Calculated properties

GGA-PBEsol run on tetragonal (P42/nmc) Hf0.25Zr0.75O2 with Ca on 6.25% of the cation sites and compensating vacancies on 3.12% of the O sites, stress-free, one quasi-random Zr23Hf7Ca2O62 cell (remark: not checked against measurements; the tetragonal cell is distorted, and is tetragonal only on average) finished: average ion-clamped dielectric constant ε∞ = 5.31